Computed values

According to r2SCAN meta-GGA, hexagonal Cu2Si (#189) has an enthalpy of formation of 0.03 eV per atom.
According to r2SCAN meta-GGA, marcasite-type ruthenium diphosphide has a total magnetic moment per atom of 0.00 Bohr magnetons per atom.
At the r²SCAN+rVV10 level, a (10-12)-oriented hexagonal Sc3GeN2 surface (#194) shows a workfunction of 3.22 eV.
At the r2SCAN meta-GGA level, orthorhombic CaTi2SnO6 (#26) shows a total magnetic moment per atom of 0.00 Bohr magnetons per atom.
At the DD-RSH-CAM with spin-orbit coupling level, orthorhombic LaV3O9 (#20) shows a computed energy band gap of 6.01 eV.
At the r2SCAN meta-GGA level, cubic Fe13Ir3 (#221) shows a total magnetic moment per atom of 2.43 Bohr magnetons per atom.
At the PBEsol+DMFT at 600 K with a fixed double counting, paramagnetic level, orthorhombic Ta6Mo5Mn (#71) shows a band gap of the paramagnetic state from DMFT of 0.0 eV, a m*/m_DFT from DMFT of 1.19, a Sommerfeld constant per formula unit calculated within DMFT of 20.1 mJ/(mol K²), a DMFT instantaneous local magnetic moment of 2.169 Bohr magnetons and a long-time μ_loc (DMFT) of 0.65 Bohr magnetons.
According to r²SCAN+rVV10, Pb5ZrTi4O15 (Cmm2) has an incompressibility of 106 GPa.
According to HSEsol, K2MgSiSe4 (C2) has a volume of 29.8 Å³ per atom.
According to r2SCAN meta-GGA, tetragonal Fe3Co (#123) has a r2SCAN full-QHA average linear CTE at room temperature of 10.8 ppm/K and a degree of cancellation of the positive thermal expansivity contribution by negative-γ phonon modes at room temperature (r2SCAN meta-GGA) of 0.00 %.
At the r2SCAN meta-GGA level, a (110)-oriented monoclinic indium(III) sulfide surface (#9) (remark: perhaps lowered by a distortion) shows a specific surface energy of 0.39 J/m^2.
According to G0W0 with spin-orbit coupling, Mg2CdTe3 (Cc) has a computed energy band gap of 3.02 eV.